Simulation summary

Within r2SCAN ΔSCF on r2SCAN+rVV10 geometries, a C atom (in C6H15HfN2; bonded to 3 H and C; 2.5 Å above the adsorbate-free surface's top heavy atom) of the adsorbed product of the step O-Hf(NEtMe)3* → O-Hf(NEtMe)(NMeCHMe)* + HNEtMe (earlier: Hf(NEtMe)4 binds at O-H and loses NEtMe as HNEtMe) on silanol-terminated SiO2 (α-cristobalite, (101) face) with 4.9 single ≡Si–OH sites per nm² (coverage 0.61 per nm²) (remark: not checked against measurements; the product may have lower forms) is found to have a C 1s photoelectron peak shift on the binding-energy scale, taking C bonded to 3 H and one C in vapor-phase TEMAH as zero of -0.81 eV, an initial-state part of the C 1s shift (relative to C bonded to 3 H and C in gaseous Hf(NEtMe)4) of -0.17 eV and a final-state (screening) part of the C 1s shift (relative to C bonded to 3 H and C in gaseous Hf(NEtMe)4) of -0.64 eV.
Within PBEsol ΔSCF on r2SCAN+rVV10 geometries, a C atom (bonded to 3 C and Ru; one of 2 alike) of intact adsorbed tricarbonyl(2,3-dimethylbutadiene)ruthenium on clean Ru(0001) surface (coverage 0.99 per nm²) (remark: not checked against measurements; at best metastable, as a reacted form is lower; a charge-transfer final state, so the main line may lie higher) is found to have a core-level C 1s binding-energy shift (relative to C bonded to 3 C and Ru in gaseous Ru(dmbd)(CO)3, after adding the adsorbate-free surface's work function) of -1.05 eV.